DFT-r2SCAN predicts that 2H-NiBaO3 (space group P63/mmc, no. 194) has a net magnetic moment of 0.00 μB per atom.

DFT-r2SCAN predicts that Hf2Si (space group I4/mcm, no. 140) has a formation energy of -0.79 eV per atom. In the lab, it shows a formation enthalpy of -190 kJ/mol (298 K).

DFT-PBEsol predicts that Ti8Ga4N (space group P4/mmm) (partner: MgO(001)) has a work of adhesion to MgO(001) by PBEsol of 2.13 J/m².

r2SCAN+rVV10 with HSE06 band edges gives the Fm-3m K2SiF6 (110)/Cmcm Sr2Ta2O7 (010) heterojunction a valence offset (film less substrate) of -2.66 eV and a conduction offset (film less substrate) of 3.19 eV.

DFT-r2SCAN gives a Pt contact on In2AsP (001) an interface energy of -0.703 J/m².

r2SCAN+rVV10 predicts that B4C (space group P-1, no. 2) has a volume of 7.2 Å³ per atom.

r2SCAN+rVV10 predicts that the P6/mmm MgB2 (0001)/Fm-3m SrO (100) interface has a shortest distance across of 1.36 Å and an interface dipole of 3.41 eV.

r2SCAN+rVV10 gives the P-1 HfZrO4 (001) [baddeleyite (001)]/P-43m Cu3NbS4 (110) interface a shortest distance across of 1.89 Å.

DFT-r2SCAN gives TiO2 (space group I4/mmm) a net magnetic moment of 0.00 μB per atom.

r2SCAN+rVV10 with HSE06 band edges gives a vertical WSeTe/MoSe2 heterostructure of monolayers an electron barrier from the lower sheet into the upper of 0.571 eV.

DFT-r2SCAN gives Al6Ni6Ta5Hf (space group Cm, no. 8) a density of 10.50 g/cm³, an energy above competing phases of 28 meV/atom, a cohesive energy of 5.81 eV/atom and a states at Fermi level of 0.71 per eV per atom.

r2SCAN+rVV10 predicts that Cmcm CaSO4(010) on P21/c LaVO4(001), fit 2 has a work of separation of 0.788 J/m², a shortest distance across of 2.36 Å and an interface dipole of -0.0634 eV.

r2SCAN+rVV10 gives the P-62m Yb3Si5 (10-10)/P63mc CdBr2 (0001) [4H polytype] interface a shortest distance across of 3.06 Å and an interface dipole of -0.529 eV.

r2SCAN+rVV10 gives the P-3m1 Sc2C (0001)/P63/mmc CuS (0001) interface a work of separation of 4.71 J/m², a shortest distance across of 2.41 Å and a contact potential of 0.593 eV.

r2SCAN+rVV10 predicts that the Fm-3m Ir (100)/Fm-3m ScAs (100) interface has a work of separation of 3.94 J/m², a shortest distance across of 2.58 Å and a contact potential of 1.39 eV.

DFT-r2SCAN predicts that Al12LaO19 (space group P63/mmc, no. 194) has a formation energy of -3.25 eV per atom.

r2SCAN+rVV10 predicts that Ir (111) on top of quartz-type SiO2 (0001) has a spacing of 3.31 Å.

DFT-r2SCAN predicts that Au on BP(110) has an interface energy of 1.49 J/m².

r2SCAN+rVV10 with HSE06 band edges gives Fm-3m K2O (111) with a P63/mmc Ti (0001) overlayer (remark: this method failed a lab check: a barrier's change between two metals on one substrate) an electron barrier of 2.56 eV and a hole barrier of 0.652 eV.

r2SCAN+rVV10 with HSE06 band edges predicts that the P21/c ZrO2 (11-1)/P-421m BaS3 (001) heterojunction has a valence offset (film less substrate) of -1.72 eV and a conduction offset (film less substrate) of 1.03 eV.

r2SCAN+rVV10 predicts that the RhTe2–1L ZrS2 interface has a unrelaxed work of separation of 0.282 J/m², a spacing of 3.28 Å, a work function of the contact of 5.17 eV and a change of vacuum level on adding the sheet of 0.186 eV.

DFT-r2SCAN predicts that Mn2HfNa2As2O2 (space group I4/mmm, no. 139) has a largest atomic moment of 3.89 μB, a magnetisation of 0.00 T and a lead of parallel spins over the best other order of -536.4 meV per magnetic atom.

r2SCAN+rVV10 with HSE06 band edges predicts that the I-42d SiO2 (001)/P42/mnm SnO2 (100) heterojunction has a valence offset (film less substrate) of -0.475 eV and a conduction offset (film less substrate) of 4.50 eV.

HSE06 with spin–orbit coupling gives Al0.1875Ga0.8125N/In0.1875Al0.3125Ga0.5N on Al0.1875Ga0.8125N(0001) an electron barrier from the first layer into the second of -0.375 eV, a calculated first layer's gap of 3.60 eV and a calculated second layer's gap of 3.09 eV.

r2SCAN+rVV10 with HSE06 band edges predicts that the F-43m GaP (110)/R-3c Ga2O3 (01-12) heterojunction has a valence offset (film less substrate) of 3.20 eV and a conduction offset (film less substrate) of 0.780 eV.

r2SCAN+rVV10 with HSE06 band edges predicts that Pnma GdAlO3(100) on P4/nmm LaOF(100) (remark: 4f levels left out) has a valence offset (film less substrate) of -0.906 eV and a conduction offset (film less substrate) of -0.463 eV.

r2SCAN+rVV10 predicts that the I41/amd Mo2N (001)/P63/mmc MoTe2 (0001) interface (remark: this method failed a lab check: work of separation) has a work of separation of 1.33 J/m².

r2SCAN+rVV10 gives Pmmn Cu3Sn(001) on P63mc AlN(10-10), fit 2 (remark: this method failed a lab check: work of separation) a work of separation of 1.46 J/m².

r2SCAN+rVV10 with HSE06 band edges predicts that W (110) on top of polar orthorhombic hafnia-type ZrO2 (110) has an electron barrier of 1.73 eV.

r2SCAN+rVV10 with HSE06 band edges gives P3221 SiO2 (10-10) with a P42/mnm MoO2 (100) overlayer (remark: this method failed a lab check: a barrier's change between two metals on one substrate) an electron barrier of 4.01 eV and a hole barrier of 3.85 eV.

r2SCAN+rVV10 predicts that R-3m AgScO2(0001) on P63/mmc MoSe2(0001) has a work of separation of 0.871 J/m², a shortest distance across of 2.47 Å and an interface dipole of -0.197 eV.

r2SCAN+rVV10 with HSE06 band edges predicts that the Fm-3m LiH (100)/P4/nmm CaHI (001) heterojunction has a valence offset (film less substrate) of 1.36 eV and a conduction offset (film less substrate) of 1.41 eV.